DFT results

## Ru solute at the Σ7(321)[1̄11] STGB of fcc Cu, Cu substitutional site, 1.1 Å off the boundary plane, 1 solute/0.96 nm²
r²SCAN results
remark: this method missed its lab check
segregation energy ΔE_seg from a bulk Cu substitutional site (negative if bound): 0.13 eV

## interstitial H near the interface of SiO₂ on Si₀.₇₅Ge₀.₂₅(110) strained to Si, d = 0.2 Å from interface 1 into Si₀.₇₅Ge₀.₂₅, q = +1: 1 Si neighbours, q = -1: 1 Si neighbours
HSE06 results
remark: one site in one model; a metastable level; its rebonding leaves an atom further out short of a bond; its depth differs with its charge; this method missed its lab check; includes rebonding
E_T,vert(0→-1) − E_V(Si₀.₇₅Ge₀.₂₅): 1.29 eV
structural relaxation energy after vertical charging, q = 0 to q = -1: 0.98 eV
mass-weighted displacement ΔQ between charge states 0 and -1: 11.3 amu^½ Å

## TiAlN₂ (I4₁/amd), vacancy-assisted Be migration, ordered alloy, substitutional on the N site, paired with a N vacancy
r²SCAN results
net atomic charge of Be from Bader analysis, lowest-energy state: -1.77 e
magnetic moment of the beryllium atom in the minimum-energy configuration: 0 μB
relaxation volume in the lowest-energy state: 6.5 Å³
nearest beryllium-aluminum separation in the lowest-energy state: 2.11 angstrom
nearest beryllium-titanium separation in the lowest-energy state: 2.11 angstrom

## pristine Mo(110) slab, band of the bend of CH bonded to two C and Mo (the 5th highest in wavenumber of 6 such; one mode per cell) at the reacting site after the step aniline → NHPh* + H* (aniline dissociates at a bond to H), supercell cross-section 1.1 nm²
GGA-PBEsol results
remark: such values missed their lab check in r2SCAN+rVV10; the product may have lower forms
harmonic normal-mode frequency: 787 cm^-1